Simulation summary

InAu4MgY2 (P4/mmm, No. 123) was studied in r²SCAN, where its C11 equals 125 GPa, its C12 equals 79.1 GPa, its C13 equals 84.0 GPa, its C33 equals 121 GPa, its C44 equals 23.8 GPa and its C66 equals 17.5 GPa. RuSnFeO6 (P42nm, No. 102) was studied in HSE, where its max. abs. magnetic moment per Fe atom (within atomic spheres) equals 4.04 μB and its max. abs. magnetic moment per Ru atom (within atomic spheres) equals 1.65 μB. MgCaBaSbP (Cmc21, No. 36) was studied in r2SCAN+rVV10, where its occupation n_3p per P atom equals 5.0 and its VBM-referenced center of mass of the occupied P 3p partial DOS equals -1.65 eV. Within r²SCAN, NpNaRb2F6 (P-1, No. 2) is found to have a shear modulus G of 9.6 GPa, a Young's modulus of 26.4 GPa, a transverse contraction ratio of 0.38, a ρ of 4.90 g/cm^3, a bulk modulus −V(∂P/∂V) of 35.4 GPa and a universal anisotropy of 2.4. Rb2TlAgCl4 (Cmcm) was studied in r2SCAN+rVV10, where its nearest-neighbour Ag–Cl distance equals 2.59 Å, its nearest-neighbour Rb–Cl distance equals 3.10 Å and its nearest-neighbour Tl–Cl distance equals 3.25 Å. Bi5MnCe3 (P63/mcm, No. 193) was studied in r2SCAN+rVV10, where its reflectivity at 450 nm equals 48 %, its reflectivity at 550 nm equals 52 %, its reflectivity at 633 nm equals 53 % and its reflectivity at 650 nm equals 53 %. Ag3FeO4 (I-42m) was studied in r2SCAN+U, where its calculated E_g equals 0.00 eV. AlMgLiH6 (P321, No. 150) was studied in r2SCAN shifted to the HSE06 gap, where its n_o(589 nm) equals 1.95 and its refractive index n_c at 589 nm equals 1.92. Within r²SCAN, AlB2-type VB2 is found to have a wavelength of the dip in reflectivity of 510 nm and a reflectance at the dip of 45 %. Within r2SCAN+U, Rb2NpP2O8 (P-3, No. 147) is found to have an energy above hull (E_hull) of 0.0 meV atom⁻¹ and a ρ of 4.20 g/cm^3. Within r²SCAN, RuPt2Au (R-3m) is found to have a nearest-neighbour Ru–Pt distance of 2.69 Å and a d_NN(Au–Au) of 2.78 Å. Within r2SCAN+U, VSb3P4O16 (Pm, No. 6) is found to have an electron effective mass at 2° from the a axis of 11 m0, an effective mass of electrons along the crystallographic b axis of 26 m0 and an electron effective mass m_e* at 2° from the (001) normal of 38 m0. YbPtGe2 (Immm) was studied in r²SCAN, where its real dielectric function ε_1(633 nm) equals 1.1 and its ε_2 at 633 nm equals 17. MoTiSr2O6 (Pmmm, No. 47) was studied in r2SCAN+U, where its DOS(E_F) equals 0.065 per eV per atom. IrRuMnTa (F-43m, No. 216) was studied in r²SCAN, where its site-resolved magnetic moment (Mn) equals 3.97 μB, its site-resolved magnetic moment (Ru) equals 0.52 μB and its site-resolved magnetic moment (Ir) equals 0.36 μB. Within r²SCAN, Y3N2S (P-3m1) is found to have a C11 of 262 GPa, a C12 of 75.4 GPa, a C13 of 76.3 GPa, a C33 of 254 GPa, a C44 of 104 GPa and a C14 of 12.4 GPa. Within r²SCAN, NdCoIn5 (P4/mmm) is found to have an occupation n_5p per In atom of 2.0 and an In 5p-band center vs. E_F (occupied states) of -3.20 eV. YbKSe2 (R-3m, No. 166) was studied in r2SCAN+rVV10, where its d ln μ/d ln V of the magnetic moment μ equals -0.11 and its bulk modulus −V(∂P/∂V) equals 39.5 GPa. BaAu2S4O16 (C2/m, No. 12) was studied in GW (G0W0@r2SCAN), where its calculated E_g equals 4.69 eV. ZnCsI3 (Cmc21, No. 36) was studied in HSE, where its calculated smallest valence-to-conduction band separation at the same k-point equals 4.09 eV, its calculated band gap with SOC equals 3.78 eV and its calculated smallest direct gap including spin–orbit coupling (SOC) equals 3.78 eV. YBiB2O6 (R-3, No. 148) was studied in GW (G0W0@r2SCAN), where its calculated smallest valence-to-conduction band separation at the same k-point equals 6.06 eV, its Z factor at the valence band edge equals 0.79, its QP renormalization factor Z_CBM equals 0.84, its calculated band gap with SOC equals 5.11 eV and its calculated smallest direct gap including spin–orbit coupling (SOC) equals 5.24 eV. Within r²SCAN, GaIn2Y (P4/mmm, No. 123) is found to have an occupation n_4d per Y atom of 2.4, an Y 4d-band center vs. E_F (occupied states) of -2.33 eV, an occupation n_5s per In atom of 1.1, an In 5s-band center vs. E_F (occupied states) of -5.63 eV, an occupation n_5p per In atom of 1.9 and an In 5p-band center vs. E_F (occupied states) of -3.28 eV. AlGa2PtLa (Imm2, No. 44) was studied in r²SCAN, where its maximum ρλ over the transport axes equals 18.6 ×10⁻¹⁶ Ω m². Pd3Ni3Ge2Si (P-62m, No. 189) was studied in r²SCAN, where its avg. Bader charge (Ni) equals -0.09 e, its avg. Bader charge (Pd) equals -0.29 e, its avg. Bader charge (Ge) equals 0.27 e and its avg. Bader charge (Si) equals 0.60 e. RhAuS2 (R-3m, No. 166) was studied in r²SCAN, where its avg. Bader charge (Au) equals 0.16 e, its avg. Bader charge (Rh) equals 0.64 e and its avg. Bader charge (S) equals -0.40 e. AlPd4Y2Si3 (P-4m2, No. 115) was studied in r²SCAN, where its formation energy per atom equals -0.96 eV per atom. Within r²SCAN, LaSeO4F (C2/m, No. 12) is found to have an occupation n_5d per La atom of 1.0, a VBM-referenced center of mass of the occupied La 5d partial DOS of -2.82 eV, an occupation n_4f per La atom of 0.2, a VBM-referenced center of mass of the occupied La 4f partial DOS of -1.74 eV, an occupation n_4p per Se atom of 1.4 and a VBM-referenced center of mass of the occupied Se 4p partial DOS of -5.10 eV. Zn2Cu2NbTi2 (C2/m, No. 12) was studied in r²SCAN, where its largest on-site spin moment (sphere-integrated) equals 0.64 μB. Within r²SCAN, AlZn4Ag (C2/c, No. 15) is found to have a real dielectric function ε_1(633 nm) of -18 and an ε_2 at 633 nm of 40. Ca2SnS3 (P-3m1) was studied in r²SCAN, where its energy separation between the two highest valence bands equals 1.35 eV. Within r²SCAN, In3Pt2PdSc3 (P-62m, No. 189) is found to have a ħω_p (intraband, unscreened) of 3.88 eV, a minimum unscreened ħω_p over polarizations of 2.92 eV, a lowest plasmon energy ħω_pl of 11.86 eV, a solar-weighted absorptance of an optically thick sample of 45 %, a VLT (10 nm film) of 22 % and a bandwidth of hyperbolic dispersion of 0.00 eV. TiCu3Te3Se (R3m, No. 160) was studied in r2SCAN+rVV10, where its DOS(E_F) equals 0.94 per eV per atom.